1. D024 Pd$_3$Hf, hole carriers: r2SCAN with spin–orbit coupling (remark: The undoped crystal's own electrons and holes change the coefficient by 10 μV/K or more up to 10²¹ per cm³ at 300 K, up to 10²¹ at 600 K and up to 10²¹ at 900 K, and the second set's often at heavier doping and lower temperature too. Those values hang on the overlap, and on giving electrons and holes the same relaxation time. HSE06 gives these bands no gap) Seebeck coefficient at 600 K and a carrier concentration of 1e+18 cm⁻³ 4 μV/K, Seebeck coefficient at 600 K and a carrier concentration of 1e+19 cm⁻³ 4 μV/K, Seebeck coefficient at 600 K and a carrier concentration of 1e+20 cm⁻³ 4 μV/K, Seebeck coefficient at 600 K and a carrier concentration of 1e+21 cm⁻³ 5 μV/K
2. monoclinic ordered Ba$_{0.5}$Sr$_{0.5}$As$_3$ (space group Cm), hole carriers: HSE06 with spin–orbit coupling Seebeck coefficient at 600 K and a carrier concentration of 1e+18 cm⁻³ 15 μV/K, Seebeck coefficient at 600 K and a carrier concentration of 1e+19 cm⁻³ 54 μV/K, Seebeck coefficient at 600 K and a carrier concentration of 1e+20 cm⁻³ 128 μV/K
3. orthorhombic RhYGe$_2$ (space group Immm), hole carriers: r2SCAN with spin–orbit coupling (remark: The undoped crystal's own electrons and holes change the coefficient by 10 μV/K or more up to 10²¹ per cm³ at 300 K, up to 10²¹ at 600 K and up to 10²¹ at 900 K, and the second set's often at heavier doping and lower temperature too. Those values, of which some even have their sign reversed, hang on the overlap, and on giving electrons and holes the same relaxation time) Seebeck coefficient at 600 K and a carrier concentration of 1e+18 cm⁻³ -5 μV/K, Seebeck coefficient at 600 K and a carrier concentration of 1e+19 cm⁻³ -5 μV/K, Seebeck coefficient at 600 K and a carrier concentration of 1e+20 cm⁻³ -5 μV/K, Seebeck coefficient at 600 K and a carrier concentration of 1e+21 cm⁻³ -3 μV/K
4. orthorhombic ordered Sn$_{0.5}$Ge$_{0.5}$O$_2$ (space group Cmmm), hole carriers: HSE06 with spin–orbit coupling Seebeck coefficient at 600 K and a carrier concentration of 1e+18 cm⁻³ 632 μV/K, Seebeck coefficient at 600 K and a carrier concentration of 1e+19 cm⁻³ 434 μV/K, Seebeck coefficient at 600 K and a carrier concentration of 1e+20 cm⁻³ 242 μV/K, Seebeck coefficient at 600 K and a carrier concentration of 1e+21 cm⁻³ 92 μV/K
5. orthorhombic Pt$_2$PdMgO$_6$ (space group Cmmm), electrons in the conduction band: r2SCAN with spin–orbit coupling (remark: The undoped crystal's own electrons and holes change the coefficient by 10 μV/K or more up to 10¹⁹ per cm³ at 900 K, and the second set's often at heavier doping and lower temperature too. Those values, of which some even have their sign reversed, hang on the gap, and on giving electrons and holes the same relaxation time. r2SCAN usually makes a gap too narrow. HSE06 gives these bands a gap of 2.18 eV) Seebeck coefficient at 600 K and a carrier concentration of 1e+18 cm⁻³ -752 μV/K, Seebeck coefficient at 600 K and a carrier concentration of 1e+19 cm⁻³ -560 μV/K, Seebeck coefficient at 600 K and a carrier concentration of 1e+20 cm⁻³ -363 μV/K, Seebeck coefficient at 600 K and a carrier concentration of 1e+21 cm⁻³ -180 μV/K
6. triclinic MoNb$_2$O$_8$ (space group P1), electrons in the conduction band: r2SCAN with spin–orbit coupling Seebeck coefficient at 600 K and a carrier concentration of 1e+18 cm⁻³ -640 μV/K, Seebeck coefficient at 600 K and a carrier concentration of 1e+19 cm⁻³ -443 μV/K, Seebeck coefficient at 600 K and a carrier concentration of 1e+20 cm⁻³ -253 μV/K, Seebeck coefficient at 600 K and a carrier concentration of 1e+21 cm⁻³ -122 μV/K
7. gamma-lithium orthothiophosphate, hole carriers: HSE06 with spin–orbit coupling Seebeck coefficient at 600 K and a carrier concentration of 1e+18 cm⁻³ 720 μV/K, Seebeck coefficient at 600 K and a carrier concentration of 1e+19 cm⁻³ 522 μV/K, Seebeck coefficient at 600 K and a carrier concentration of 1e+20 cm⁻³ 329 μV/K, Seebeck coefficient at 600 K and a carrier concentration of 1e+21 cm⁻³ 161 μV/K
8. monoclinic ordered GeSe$_{0.5}$S$_{0.5}$ (space group P2$_1$/m), hole carriers: r2SCAN with spin–orbit coupling (remark: The undoped crystal's own electrons and holes change the coefficient by 10 μV/K or more up to 10¹⁸ per cm³ at 900 K, and the second set's often at heavier doping and lower temperature too. Those values hang on the gap, and on giving electrons and holes the same relaxation time. r2SCAN usually makes a gap too narrow. HSE06 gives these bands a gap of 1.52 eV) Seebeck coefficient at 600 K and a carrier concentration of 1e+18 cm⁻³ 649 μV/K, Seebeck coefficient at 600 K and a carrier concentration of 1e+19 cm⁻³ 452 μV/K, Seebeck coefficient at 600 K and a carrier concentration of 1e+20 cm⁻³ 263 μV/K, Seebeck coefficient at 600 K and a carrier concentration of 1e+21 cm⁻³ 102 μV/K
9. monoclinic Y$_3$PO$_3$ (space group C2/m), hole carriers: r2SCAN with spin–orbit coupling Seebeck coefficient at 600 K and a carrier concentration of 1e+18 cm⁻³ 648 μV/K, Seebeck coefficient at 600 K and a carrier concentration of 1e+19 cm⁻³ 450 μV/K, Seebeck coefficient at 600 K and a carrier concentration of 1e+20 cm⁻³ 256 μV/K, Seebeck coefficient at 600 K and a carrier concentration of 1e+21 cm⁻³ 82 μV/K
10. monoclinic MoInO$_4$F (space group C2/m), hole carriers: r2SCAN with spin–orbit coupling (remark: The holes are so heavy that they may hop rather than move in bands, which the calculation assumes) Seebeck coefficient at 600 K and a carrier concentration of 1e+18 cm⁻³ 815 μV/K, Seebeck coefficient at 600 K and a carrier concentration of 1e+19 cm⁻³ 617 μV/K, Seebeck coefficient at 600 K and a carrier concentration of 1e+20 cm⁻³ 418 μV/K, Seebeck coefficient at 600 K and a carrier concentration of 1e+21 cm⁻³ 220 μV/K
11. orthorhombic MgCaSrP$_2$ (space group Cmc2$_1$), hole carriers: HSE06 with spin–orbit coupling Seebeck coefficient at 600 K and a carrier concentration of 1e+18 cm⁻³ 547 μV/K, Seebeck coefficient at 600 K and a carrier concentration of 1e+19 cm⁻³ 351 μV/K, Seebeck coefficient at 600 K and a carrier concentration of 1e+20 cm⁻³ 175 μV/K, Seebeck coefficient at 600 K and a carrier concentration of 1e+21 cm⁻³ 80 μV/K
12. ZrC5H5Br3 (space group P-1), electrons: r2SCAN with spin–orbit coupling (remark: The electrons are so heavy that they may hop rather than move in bands, which the calculation assumes) Seebeck coefficient at 600 K and a carrier concentration of 1e+18 cm⁻³ -784 μV/K, Seebeck coefficient at 600 K and a carrier concentration of 1e+19 cm⁻³ -585 μV/K, Seebeck coefficient at 600 K and a carrier concentration of 1e+20 cm⁻³ -386 μV/K, Seebeck coefficient at 600 K and a carrier concentration of 1e+21 cm⁻³ -182 μV/K
13. monoclinic CuBaN (space group C2/c), hole carriers: HSE06 with spin–orbit coupling Seebeck coefficient at 600 K and a carrier concentration of 1e+18 cm⁻³ 447 μV/K, Seebeck coefficient at 600 K and a carrier concentration of 1e+19 cm⁻³ 418 μV/K, Seebeck coefficient at 600 K and a carrier concentration of 1e+20 cm⁻³ 233 μV/K, Seebeck coefficient at 600 K and a carrier concentration of 1e+21 cm⁻³ 89 μV/K
14. CsBr3 (space group Pnma), holes: HSE06 with spin–orbit coupling Seebeck coefficient at 600 K and a carrier concentration of 1e+18 cm⁻³ 750 μV/K, Seebeck coefficient at 600 K and a carrier concentration of 1e+19 cm⁻³ 551 μV/K, Seebeck coefficient at 600 K and a carrier concentration of 1e+20 cm⁻³ 352 μV/K, Seebeck coefficient at 600 K and a carrier concentration of 1e+21 cm⁻³ 150 μV/K
15. orthorhombic PdSrP$_2$O$_7$ (space group Imma), hole carriers: HSE06 with spin–orbit coupling Seebeck coefficient at 600 K and a carrier concentration of 1e+18 cm⁻³ 696 μV/K, Seebeck coefficient at 600 K and a carrier concentration of 1e+19 cm⁻³ 497 μV/K, Seebeck coefficient at 600 K and a carrier concentration of 1e+20 cm⁻³ 297 μV/K, Seebeck coefficient at 600 K and a carrier concentration of 1e+21 cm⁻³ 83 μV/K
16. orthorhombic WCaBa$_2$N$_4$ (space group Fddd), electrons in the conduction band: r2SCAN with spin–orbit coupling Seebeck coefficient at 600 K and a carrier concentration of 1e+18 cm⁻³ -688 μV/K, Seebeck coefficient at 600 K and a carrier concentration of 1e+19 cm⁻³ -490 μV/K, Seebeck coefficient at 600 K and a carrier concentration of 1e+20 cm⁻³ -295 μV/K, Seebeck coefficient at 600 K and a carrier concentration of 1e+21 cm⁻³ -116 μV/K